| Compound | Space group | Case | Method | Volume [Å³ per atom] |
|---|---|---|---|---|
| BaO4W | I41/amd | - | WC | 19.1 |
| AsB2Ga2In2Sb5 | Pmm2 | at 1.5 GPa | PBEsol | 24.8 |